* Ta3N5 [Cmcm], Mg on Ta's site, on the 8f site with 6 N neighbours at a mean 2.09 Å: DD-RSH-CAM transition level above valence band (+1/0) 1.18 eV, transition level below conduction band (+1/0) 1.12 eV
* Al7N8Sc [Cm, monoclinic], Sb_{Sc} defect, ordered alloy: DFT-HSE06 (remark: the host's gap may be too narrow) transition level above valence band (+2/0) 3.47 eV, transition level below conduction band (+2/0) 1.90 eV
* HfO4Zr [P21, monoclinic], B_{i} defect, ordered alloy: G₀W₀@r2SCAN + r2SCAN relaxation energies (remark: a lower state may be missing; the host's gap may be too narrow; not converged with the cell's size; not checked against measurements) transition level above valence band (+1/-1) 4.31 eV
* yttrium adatom on free-standing single-layer 1T-SnS2: DFT-HSE06 (remark: depends on the cell's size; such values missed their lab check) transition level above valence band (0/-1) 2.63 eV, transition level below conduction band (0/-1) -0.10 eV, transition level relative to the vacuum level (0/-1) -4.82 eV
* B3 AlSb, Ti_{i} defect: DFT-HSE06 (remark: a lower state may be missing; spin-orbit coupling matters here, and is left out; less sure for a partly filled d or f shell; this method missed its lab check) transition level above valence band (+1/0) 1.65 eV, transition level below conduction band (+1/0) 0.10 eV
* α-quartz O2Si, O_{i}–H_{i} complex, ground-state configuration in each charge state: DFT-HSE06 (remark: not checked against measurements) transition level above valence band (0/-1) 2.77 eV, pressure coefficient of the transition level's height above the valence band (0/-1) -4 meV/GPa, pressure coefficient of the transition level's depth below the conduction band (0/-1) 109 meV/GPa
* monoclinic O2Zr, F_{i} defect, spin state with total moment 1 μB for defect charge 0 and 0 μB for defect charge -1, metastable form of the defect at charge -1: DFT-HSE06 transition level above valence band (0/-1) 1.75 eV, transition level below conduction band (0/-1) 3.54 eV
* wurtzite GaN [P63mc, hexagonal], As_{N} defect, N↑ − N↓ equivalent to 1 μB at q = +1 and 0 μB at q = 0: DFT-r2SCAN (remark: this method missed its lab check) transition level above valence band (+1/0) 0.06 eV, transition level below conduction band (+1/0) 2.30 eV [expt.: GaN (P63mc): defect level above the valence band = 0.6 eV (for As, donor-like state, approximate value)]